Computed values

Task: estimate the HSE06 result for Ca2AlIn3O8 in Pm (remark: doubtful: the cell and its end members may not have kept one structure).
Answer: alloy formation enthalpy from the P21/m parent compounds CaAl2O4 and CaIn2O4 37.21 meV atom⁻¹